First-principles data

Formula	Symmetry	System	Functional	Remark	Result
RuZrBiO6	P312	temperature: 300	HSE06	without scattering by spins	largest principal value of the lattice thermal conductivity tensor at 300 K (HSE06, phonon BTE) 1.47 W/m-K; orientation-averaged phonon thermal conductivity at 300 K excluding phonon-isotope scattering (BTE with the HSE06 hybrid functional) 1.42 W/m-K; κph(300 K) along a from HSE06 Boltzmann transport calculations 1.47 W/m-K; b-axis lattice thermal conductivity at 300 K (HSE06, phonon BTE) 1.47 W/m-K; HSE06 lattice thermal conductivity κ_lat in the c direction at 300 K from the phonon Boltzmann equation 1.31 W/m-K
Al2Fe3	Fdd2	-	r²SCAN	-	formation energy -0.15 eV per atom